Computed values

Crystal; Space group; Method; Remark; Result
HfNbMo; I4mm; r2SCAN; -; "lightness (L*) 80; CIELAB a* (+ red, − green) 0.00; CIELAB b* 1; C*_ab 1"
Na3Bi3US8; R-3m, no. 166; r²SCAN+rVV10; -; max. atomic-sphere spin moment m_s 1.90 μB
Y6RuBr10; P-1, no. 2; r²SCAN+rVV10; -; "average Bader volume of Y 16.3 Å^3; average Bader volume of Ru 36.2 Å^3; average Bader volume of Br 38.4 Å^3"
Y(SeO3)Cl; Pnma, no. 62; r²SCAN shifted to the HSE06 gap; -; "RI at 589 nm (along a) 1.76; refractive index along the b axis at 589 nm 1.81; refractive index along the c axis at 589 nm 1.86"
CaLa2Al9; R-3m, no. 166; r2SCAN; -; "lightness (L*) 85; CIELAB a* (+ red, − green) 1; CIELAB b* 1; C*_ab 2"
CaYMg14; P-6m2, no. 187; r2SCAN; -; "lightness (L*) 93; CIELAB a* (+ red, − green) 0.00; CIELAB b* 4; C*_ab 4"
Ba2AlBiSb; Pmmn, no. 59; r²SCAN+rVV10; -; cell volume per atom 37.9 Å^3/atom
Ca9In4H; I4/m, no. 87; r2SCAN; -; "bare intraband plasma frequency ħω_p 1.84 eV; smallest eigenvalue of the unscreened plasma frequency tensor 1.57 eV; lowest volume plasmon energy E_p 10.50 eV; −ε_1/ε_2 at 633 nm 0.45; solar absorptance of an opaque sample 44 %; visible light transmittance of a 10 nm film 38 %"
Ba3SrIrO6; R-3c, no. 167; r2SCAN; -; B_0 98 GPa
Sm2Bi2Ti3O12; I4/mmm, no. 139; r2SCAN; -; "first-neighbor distance r(Ti–O) 1.78 Å; first-neighbor distance r(Bi–O) 2.28 Å; first-neighbor distance r(Sm–O) 2.46 Å"
LuSc(BO3)2; R-3, no. 148; r²SCAN with spin–orbit coupling; -; "VB spin splitting 0.00 meV; k-linear spin-splitting coefficient of the valence band 0.00 eV Å; SOC-induced conduction-band spin splitting 0.00 meV; spin-splitting parameter α of the conduction band 0.00 eV Å"
BaRh3B2; P6/mmm, no. 191; r2SCAN; -; "lightness (L*) 74; CIELAB a* (+ red, − green) 2; CIELAB b* 7; C*_ab 8"
CaNi2Al8; Pbam, no. 55; r2SCAN; -; "Ca 3d contribution to N(E_F) in states per eV per Ca atom 0.31; Ni 3d contribution to N(E_F) in states per eV per Ni atom 0.29; Al 3p contribution to N(E_F) in states per eV per Al atom 0.20"
SrAg6Ge2; P4/mmm, no. 123; r2SCAN; -; "Sr 4d contribution to N(E_F) in states per eV per Sr atom 0.31; Ag 4d contribution to N(E_F) in states per eV per Ag atom 0.050; Ge 4s contribution to N(E_F) in states per eV per Ge atom 0.069; Ge 4p contribution to N(E_F) in states per eV per Ge atom 0.39"
K3SrCd2Cl9; P-3m1, no. 164; r²SCAN+rVV10; -; "ΔE_hull 89 meV per atom; cohesive energy per atom 3.30 eV per atom; density ρ 2.76 g/cm³"
HfHTeBr; R3m, no. 160; r²SCAN+rVV10; -; energy separation ΔE to the next valence band 0.12 eV
Cu2ZrTeS2; C2/m, no. 12; r2SCAN; -; "electron effective mass along b 0.33 m_0; effective electron mass along a* 1.2 m_0; m_e* along c 2.1 m_0"
Ni2SbTe2; P6_3/mmc, no. 194; r²SCAN+rVV10; -; "electric field gradient (EFG) V_zz at nickel nuclei -0.54 ×10²¹ V/m²; nickel electric field gradient (EFG) asymmetry parameter 0.00; absolute value of the nuclear quadrupole coupling constant of nickel 2.11 MHz; frequency of the uppermost Ni NQR line 1.05 MHz; electric field gradient (EFG) V_zz at antimony nuclei 17.6 ×10²¹ V/m²; antimony electric field gradient (EFG) asymmetry parameter 0.00"
Cu4ZnAl3; Pmma, no. 51; r2SCAN; -; "number of electrons in occupied 3d states per Cu atom 9.7; occupied Cu 3d band centre relative to E_F -4.11 eV; number of electrons in occupied 3d states per Zn atom 9.9; occupied Zn 3d band centre relative to E_F -8.18 eV; number of electrons in occupied 3p states per Al atom 2.8; occupied Al 3p band centre relative to E_F -4.50 eV"
Cs3Nd2SmS6; C2/m, no. 12; HSE06; 4f levels left out; computed electronic band gap 2.99 eV
Ti4NbFe5; P4/mmm; r²SCAN with spin–orbit coupling; -; "magnetocrystalline anisotropy constant 0.073 MJ/m³; magnetic anisotropy ΔE 0.030 meV per magnetic atom"
YMgZr2N; P4/mmm, no. 123; r2SCAN; -; "lightness (L*) 74; CIELAB a* (+ red, − green) -3; CIELAB b* 0.00; C*_ab 3"
Cs3LaPm2S6; C2/m, no. 12; r²SCAN+rVV10; -; "number of electrons in occupied 5p states per Cs atom 6.0; mean energy of the filled cesium 5p states measured from the valence band edge -7.71 eV; number of electrons in occupied 5d states per La atom 1.7; number of electrons in occupied 4f states per La atom 0.2; mean energy of the filled lanthanum 4f states measured from the valence band edge -0.64 eV; number of electrons in occupied 5d states per Pm atom 1.8"
CsZrPS5; P-1, no. 2; r²SCAN+rVV10; -; cell volume per atom 27.6 Å^3/atom